Simulation summary

Cs1 Nd1 Se2 in R-3m, #166 was studied in DFT (PBEsol), where its mass per unit volume equals 5.440 g/cm3, its average distance from each atom to its closest neighbor equals 3.095 Å, its unit-cell edge length a equals 4.321 Å, its lattice constant c equals 24.64 Å and its mean bond length between the Se site and its 3 nearest neighbours equals 2.935 Å. Within r2SCAN meta-GGA, Al1 Ca2 Si1 in Cmcm, #63 is found to have a mass per unit volume of 2.414 g/cm3, an average distance from each atom to its closest neighbor of 2.889 Å, a unit-cell edge length a of 9.001 Å, a length of lattice vector b of 7.628 Å, a lattice constant c of 5.418 Å and a mean bond length between the Si site and its 2 nearest neighbours of 2.695 Å. Within rVV10, HgI in Cmme is found to have a mass per unit volume of 7.230 g/cm3, an average distance from each atom to its closest neighbor of 2.992 Å, a unit-cell edge length a of 5.741 Å, a length of lattice vector b of 6.897 Å, a lattice constant c of 7.598 Å and a mean bond length between the Hg site and its 6 nearest neighbours of 3.144 Å. When HgI (tetragonal, I4/mmm) is measured, the density is 7.7 g/cm³. Ag3 Br5 Na2 in C2/m, #12 was studied in r2SCAN meta-GGA, where its mass per unit volume equals 5.114 g/cm3, its average distance from each atom to its closest neighbor equals 2.905 Å, its unit-cell edge length a equals 13.71 Å, its length of lattice vector b equals 4.148 Å, its lattice constant c equals 10.07 Å and its β (conventional cell) equals 119.3 deg. Within r2SCAN meta-GGA, MnTiF₆ (manganese(II) hexafluorotitanate) in R-3, #148 is found to have a mass per unit volume of 3.262 g/cm3, an average distance from each atom to its closest neighbor of 1.902 Å, a unit-cell edge length a of 5.260 Å, a lattice constant c of 13.82 Å and a mean bond length between the Ti site and its 6 nearest neighbours of 1.876 Å. In the lab, MnTiF6 (VF3 type, R-3c) shows a density of 3.09 g/cm³ (powder, X-ray density). L12 TiRh₃ (uniaxial [001] strain of +1.5%) was studied in r2SCAN meta-GGA, where its mass per unit volume equals 10.56 g/cm3, its average distance from each atom to its closest neighbor equals 2.689 Å, its shortest center-to-vertex distance in the Ti coordination polyhedron equals 2.689 Å, its distance from titanium to the furthest atom in its first coordination sphere equals 2.715 Å and its average transverse strain equals -0.478 %. Experiment gives unstrained TiRh3 (Pm-3m) a density of 10.51 g/cm³. ordered In₀.₂₅Ga₀.₇₅P₀.₅Sb₀.₅ in R3m, #160 was studied in r2SCAN meta-GGA, where its mass per unit volume equals 5.057 g/cm3, its average distance from each atom to its closest neighbor equals 2.490 Å, its unit-cell edge length a equals 4.164 Å, its lattice constant c equals 41.30 Å and its mean bond length between the P site and its 4 nearest neighbours equals 2.463 Å. Within DFT (PBEsol), Br6 Ca1 Mg1 Tl2 in R-3, #148 is found to have a mass per unit volume of 5.085 g/cm3, an average distance from each atom to its closest neighbor of 2.803 Å, a unit-cell edge length a of 7.682 Å, a lattice constant c of 18.26 Å and a mean interatomic distance between bromine and its 2 nearest neighbouring atoms of 2.755 Å. Within HSE06 hybrid DFT, KNbF6 in Fm-3m is found to have a mass per unit volume of 2.152 g/cm3, an average distance from each atom to its closest neighbor of 1.992 Å, a unit-cell edge length a of 9.122 Å and a mean bond length between the K site and its 6 nearest neighbours of 2.665 Å. Within r2SCAN meta-GGA, Al1 Na1 S2 in C2/c, #15 is found to have a mass per unit volume of 2.151 g/cm3, an average distance from each atom to its closest neighbor of 2.398 Å, a unit-cell edge length a of 8.322 Å, a length of lattice vector b of 8.847 Å, a lattice constant c of 5.949 Å and a β (conventional cell) of 126.5 deg. Within r2SCAN meta-GGA, MgTe (magnesium telluride) in F-43m, #216 (+1.6% biaxial strain parallel to (001)) is found to have a mass per unit volume of 3.705 g/cm3, an average distance from each atom to its closest neighbor of 2.808 Å, a shortest center-to-vertex distance in the Mg coordination polyhedron of 2.808 Å, a distance from magnesium to the furthest atom in its first coordination sphere of 2.808 Å and an εzz (z normal to the (001) plane) of -2.236 %. Experiment gives unstrained MgTe (wurtzite, P63mc) a density of 3.85 g/cm³. Within r2SCAN meta-GGA, In2 S3 Se1 Zn1 in Cm, #8 is found to have a mass per unit volume of 4.437 g/cm3, an average distance from each atom to its closest neighbor of 2.399 Å, a unit-cell edge length a of 7.933 Å, a length of lattice vector b of 8.040 Å, a lattice constant c of 6.753 Å and a β (conventional cell) of 125.2 deg. Ta4C3Si in Pmm2 was studied in r2SCAN meta-GGA, where its mass per unit volume equals 12.63 g/cm3, its average distance from each atom to its closest neighbor equals 2.266 Å, its unit-cell edge length a equals 3.035 Å, its length of lattice vector b equals 6.475 Å, its lattice constant c equals 5.273 Å and its mean bond length between the Ta site and its 6 nearest neighbours equals 2.378 Å. Within DFT (PBEsol), PrInSe2 in Amm2 is found to have a mass per unit volume of 7.012 g/cm3, an average distance from each atom to its closest neighbor of 2.819 Å, a unit-cell edge length a of 4.370 Å, a length of lattice vector b of 4.028 Å, a lattice constant c of 11.13 Å and a mean bond length between the In site and its 3 nearest neighbours of 2.861 Å. Within r2SCAN meta-GGA, Co1 Hf1 Ni1 Ta1 in Amm2, #38 is found to have a mass per unit volume of 13.26 g/cm3, an average distance from each atom to its closest neighbor of 2.571 Å, a unit-cell edge length a of 3.961 Å, a length of lattice vector b of 3.102 Å, a lattice constant c of 9.728 Å and a mean bond length between the Ta site and its 7 nearest neighbours of 2.605 Å. Within r2SCAN meta-GGA, Ca1 F6 Hg1 Zn1 in Imm2, #44 is found to have a mass per unit volume of 6.127 g/cm3, an average distance from each atom to its closest neighbor of 2.218 Å, a unit-cell edge length a of 3.832 Å, a length of lattice vector b of 5.362 Å, a lattice constant c of 11.08 Å and a mean bond length between the Zn site and its 8 nearest neighbours of 2.215 Å. Within r2SCAN meta-GGA, Hg1 S1 Se2 Zn2 in Cm, #8 is found to have a mass per unit volume of 6.118 g/cm3, an average distance from each atom to its closest neighbor of 2.418 Å, a unit-cell edge length a of 13.46 Å, a length of lattice vector b of 4.024 Å, a lattice constant c of 5.768 Å and a β (conventional cell) of 115.0 deg. Within r2SCAN meta-GGA, Ca3 Sn1 in Pm-3m, #221 is found to have a mass per unit volume of 3.175 g/cm3, an average distance from each atom to its closest neighbor of 3.535 Å, a unit-cell edge length a of 5.000 Å and a mean bond length between the Sn site and its 12 nearest neighbours of 3.535 Å. Hg1 Se6 Zn5 in P3m1, #156 was studied in r2SCAN meta-GGA, where its mass per unit volume equals 5.827 g/cm3, its average distance from each atom to its closest neighbor equals 2.467 Å, its unit-cell edge length a equals 4.053 Å, its lattice constant c equals 20.06 Å and its mean bond length between the Se site and its 4 nearest neighbours equals 2.493 Å. Within r2SCAN meta-GGA, cubic perovskite BaMoO₃ (+2.4% biaxial strain parallel to (001)) is found to have a mass per unit volume of 6.877 g/cm3, an average distance from each atom to its closest neighbor of 2.195 Å, a shortest center-to-vertex distance in the O coordination polyhedron of 1.986 Å, a distance from oxygen to the furthest atom in its first coordination sphere of 2.068 Å and an εzz (z normal to the (001) plane) of -1.674 %. Measurements on unstrained BaMoO3 (perovskite type, Pm-3m) find a density of 7.079 g/cm³ (X-ray cell volume). Within r2SCAN meta-GGA, MgHgSi2As4 in I-4 is found to have a mass per unit volume of 5.089 g/cm3, an average distance from each atom to its closest neighbor of 2.431 Å, a unit-cell edge length a of 5.900 Å, a lattice constant c of 10.89 Å and a mean bond length between the As site and its 4 nearest neighbours of 2.498 Å. Within r2SCAN meta-GGA, BaMg2Sb2 in C2/c is found to have a mass per unit volume of 4.447 g/cm3, an average distance from each atom to its closest neighbor of 2.957 Å, a unit-cell edge length a of 11.63 Å, a length of lattice vector b of 8.646 Å, a lattice constant c of 8.178 Å and a β (conventional cell) of 128.7 deg. Experimentally, BaMg2Sb2 (Al2CaSi2 type, P-3m1) has a density of 4.47 g/cm³ (X-ray density). Al2 Cd2 Se3 Te2 in P-3m1, #164 was studied in HSE06+D3, where its mass per unit volume equals 5.207 g/cm3, its average distance from each atom to its closest neighbor equals 2.546 Å, its unit-cell edge length a equals 4.112 Å, its lattice constant c equals 16.79 Å and its mean bond length between the Cd site and its 6 nearest neighbours equals 2.819 Å. Within r2SCAN meta-GGA, Al1 Ca1 Ir2 Ta1 in I-4m2, #119 is found to have a mass per unit volume of 10.91 g/cm3, an average distance from each atom to its closest neighbor of 2.687 Å, a unit-cell edge length a of 4.153 Å, a lattice constant c of 11.16 Å and a mean bond length between the Ta site and its 4 nearest neighbours of 2.556 Å.